compound	symmetry	case	theory	total magnetic moment per atom [μ_B/atom]
TlMnAsI<sub>6</sub> (11-20)	P312	7.3 Å thick	r2SCAN	0.6